## wurtzite ZnO [P63mc], Al on Zn's site next to interstitial H
PBE0 results
remark: at or just beyond a band edge in HSE06
transition level (0/2+) above E_v: 3.07 eV
transition level (0/2+) below E_c: 0.14 eV